Simulation summary

With PBE, we obtain for AlGa2InP4 (space group Cm, monoclinic) a minimum distance from P to its nearest neighbors of 2.360 Å and a maximum first-shell P–neighbour separation r_max of 2.563 Å.

With HSEsol, we obtain for Sn5SiGe6 (space group P3m1, trigonal) (-1% biaxial strain in the (11-20) plane) (remark: doubtful: the k-points may have missed a band edge, or a crossing of bands) a calculated lowest direct bandgap of 0.156 eV.

Calculations on ZrMo2CN2 (space group I4/mmm, tetragonal) with PET-OMat-S (machine-learned potential) yield a lowest ω_opt(Γ) (< 0 if imaginary) of 56.83 cm⁻¹.

With PET-OMat-S (machine-learned potential), we obtain for Ga2Zn (space group P4/mmm, tetragonal) (remark: without LO-TO splitting) a maximum zone-center phonon frequency (no LO-TO splitting) of 198 cm⁻¹.

With PW91, we obtain for omega-Nb a density of states N(E) averaged over approximately EF ± 0.2 eV of 0.998 states/eV per atom, a mean Fermi velocity ⟨vF⟩ of 4.473 10⁵ m/s, an elastic stiffness c11 of 252.6 GPa, an elastic stiffness c12 of 137.2 GPa, an elastic stiffness c13 of 91.94 GPa and an elastic stiffness c33 of 356.4 GPa.

Calculations on Zn2HfSiO6 (space group R3) with PBE (remark: doubtful: it includes the strain energy of another functional's geometry) yield an E_f of -2.27 eV atom⁻¹.

With PBEsol, we obtain for Si3CGe2 (space group Imm2) (+4.5% biaxial strain in the (001) plane) a density of states N(E) averaged over approximately EF ± 0.2 eV of 0.084 states/eV per atom, an E_strain of 34.94 meV/atom and an average in-plane stress (tensile positive) of 7.053 GPa.

Calculations on Cu (space group Fm-3m, cubic) with SevenNet-0 (machine-learned potential) yield an incompressibility of 143 GPa. Measurements on Cu (Fm-3m) find a bulk modulus of 137 GPa (300 K).

Calculations on SnGe2Si3N8 (space group C2, monoclinic) (-2.4% biaxial strain in the (001) plane, other dimensions held) with r²SCAN yield an average nearest-neighbor distance of 1.744 Å, a minimum distance from Sn to its nearest neighbors of 1.950 Å and a maximum first-shell Sn–neighbour separation r_max of 1.966 Å.

With vdW-DF2, we obtain for B1 AlN a GH of 185.7 GPa, a VRH Young's modulus of 435.1 GPa, an elastic stiffness c11 of 341.3 GPa, an elastic stiffness c12 of 160.3 GPa and an elastic stiffness c44 of 299.3 GPa. Experimentally, AlN (P63mc) has a shear modulus of 131 GPa (ceramic, average over several tests, plate impact tests). Experimentally, AlN (hexagonal, P63mc) has a Young's modulus of 350 GPa (ceramic, approximate).

With PBE, we obtain for a 2D sheet of GeGaSbTe4 (+3.6% biaxial strain in its plane) (remark: doubtful) an E_vac − E_VBM of 5.20 eV.

Calculations on ZnBe2F6 (space group C222, orthorhombic) with r²SCAN yield a unit-cell edge length a of 5.000 Å, a lattice parameter b of 9.362 Å, a unit-cell parameter c of 5.712 Å, a ρ_calc of 2.452 g/cm³ and an average nearest-neighbor distance of 1.584 Å.

With AM05, we obtain for GaInRb2Se4 (space group I-42m, tetragonal) an elastic stiffness c33 of 73.54 GPa and an elastic stiffness c44 of 9.30 GPa.

Calculations on In2AlN3 (space group Cmc21) (-2.4% biaxial strain in the (100) plane) with HSE06 yield a calculated band gap Eg of 2.04 eV.

Calculations on CaF2-type CoSi2 (+0.8% biaxial strain in the (001) plane) with rev-vdW-DF2 yield a density of states N(E) averaged over approximately EF ± 0.2 eV of 0.356 states/eV per atom, a mean Fermi velocity ⟨vF⟩ of 7.237 10⁵ m/s, an E_strain of 1.045 meV/atom and an average in-plane stress (tensile positive) of 1.658 GPa.

With PBEsol, we obtain for In2Sc4YN7 (space group R3m, rhombohedral) (-3% biaxial strain in the (11-20) plane) an average volume per atom of 11.5 Å³ per atom.

With PET-OMAD-S (machine-learned potential), we obtain for Ga2Mo2HfSc (space group Amm2, orthorhombic) (-3% uniaxial strain along [010]) an average volume per atom of 16.9 Å³ per atom.

With PBE, we obtain for ScIn2AlN4 (space group P4mm) (+1.6% uniaxial strain along [110]) an average transverse strain of -0.474 %.

With PBE+D3(BJ), we obtain for SnZrTe (space group P4/nmm, tetragonal) an elastic stiffness c44 of 59.36 GPa.

Calculations on ZrSi3Ge4 (space group P3m1, trigonal) with SevenNet-0 (machine-learned potential) (remark: doubtful: it relaxed to a cell whose proportions differ from the given one's by over 8%) yield an average volume per atom of 22.9 Å³ per atom.

With PBEsol, we obtain for Ga3AlO6 (space group Cm) (+2% uniaxial strain along [010]) a unit-cell edge length a of 12.07 Å, a lattice parameter b of 3.085 Å, a unit-cell parameter c of 5.769 Å, a ρ_calc of 5.287 g/cm³, an average nearest-neighbor distance of 1.839 Å and a minimum distance from Al to its nearest neighbors of 1.781 Å.

Calculations on Sb4P3I3 (space group Pm) (at 2 GPa) with MACE-MPA-0 (machine-learned potential) yield an average volume per atom of 29.5 Å³ per atom.

Calculations on PdBi2 (space group I4/mmm, tetragonal) (+1.2% biaxial strain in the (001) plane) with PBE+D3(BJ) yield a unit-cell edge length a of 3.415 Å, a unit-cell parameter c of 12.50 Å, a ρ_calc of 11.95 g/cm³, an average nearest-neighbor distance of 2.975 Å, a minimum distance from Pd to its nearest neighbors of 2.975 Å and a maximum first-shell Pd–neighbour separation r_max of 2.975 Å. As measured, unstrained PdBi2 (β, I4/mmm) has a = 3.362, c = 12.983 Å and a density of 11.87 g/cm³ (X-ray density).

Calculations on Ti2CN (space group P4/mmm, tetragonal) (at 8 GPa) with SevenNet-0 (machine-learned potential) (remark: without LO-TO splitting) yield a maximum zone-center phonon frequency (no LO-TO splitting) of 558 cm⁻¹.